DFT results

When NiCoFe4 (space group #10) is calculated with DFT-HSE06, the calculated band gap is 0.00 eV.

We ran DFT-PBEsol on InTlFrCl3 (space group #65) and found that its calculated band gap is 2.18 eV.

We ran DFT-HSE06 on InGa2AsBi2 (space group I-4m2) (on the lattice of InGa2AsSb2) and found that its calculated band gap is 0.00 eV.

We ran DFT (LDA) on SnZnCu2Se4 (space group #121) and found that its calculated band gap is 0.00 eV. Experiment gives SnZnCu2Se4 (tetragonal, I-4) a band gap of 1.0 eV.

When FeLiCl4 (space group #82) is calculated with HISS (remark: doubtful: it relaxed to a cell whose proportions differ from the given one's by over 8%), the calculated band gap is 4.54 eV.

We ran MS0 on PdIn2 (space group I4/mcm) and found that its calculated band gap is 0.00 eV.

When SnZr2S5Se (space group #156) is calculated with HSE12s, the calculated band gap is 1.18 eV.

We ran MVS on GaAl2P2As (space group Imm2) and found that its calculated band gap is 2.08 eV.

We ran DFT-r2SCAN on KAcSe2 (space group #166) ((0001)-plane biaxial strain: -2%) and found that its calculated band gap is 2.80 eV.

When PdRb2Te2 (space group #71) is calculated with DD-r2SCANH, the calculated band gap is 1.46 eV.

We ran DSH on Mg2Cd3S4Se (space group R3m) (+1.5% biaxial strain in the (10-10) plane, other dimensions held) and found that its calculated band gap is 2.61 eV.

We ran r2SCAN+SOC on HfCo2Si2 (space group #139) ((100)-plane biaxial strain: -3%) and found that its calculated band gap is 0.00 eV.

When AlBPSb (space group #156) (+2% biaxial strain in (0001), no Poisson relaxation) is calculated with DFT-PBEsol, the calculated band gap is 0.69 eV.

We ran DFT-HSE06 on w-BN (space group #186) (+2.4% uniaxial deformation along [1-100]) and found that its calculated band gap is 6.63 eV. In experiments on unstrained BN (phase not stated), the band gap is 6.4 eV (300 K, indirect).

When PtRbO6I (space group #149) is calculated with DFT (LDA), the calculated band gap is 2.00 eV.

We ran DFT-HSE06 on Ti4CN2 (space group #139) (fixed Hf4CN2 cell) and found that its calculated band gap is 0.00 eV.

We ran HSE06+D3(BJ) on ordered TiW0.5Mo0.5SSe3 (space group #25) ((010)-plane biaxial strain: +2%) and found that its calculated band gap is 0.00 eV.

When antiperovskite PdCo3N is calculated with vdW-DF-cx, the calculated band gap is 0.00 eV.

When SOBr2 (space group P21/m) is calculated with HSE06+D3(BJ), the calculated band gap is 3.55 eV.

When SnMgPb2S4 (space group #25) is calculated with rev-vdW-DF2, the calculated band gap is 0.00 eV.

We ran DFT-HSE06 on HgCd4SeTe4 (space group R3m) (+0.75% biaxial strain in the (0001) plane) and found that its calculated band gap is 0.78 eV.

When BiAu2In (space group #6) (pressure: 8 GPa) is calculated with DFT-HSE06 (remark: doubtful: it relaxed to a cell whose proportions differ from the given one's by over 8%), the calculated band gap is 0.00 eV.

We ran DD-RSH-CAM on 2H-YCuO2 (space group P63/mmc) (-0.8% uniaxial strain along [0001]) and found that its calculated band gap is 4.96 eV. Measurements on unstrained YCuO2 (phase not stated) find an optical gap of 3.5 eV.

We ran r2SCAN+D3(BJ) on ScLaLi2Te4 (space group #10) and found that its calculated band gap is 1.19 eV.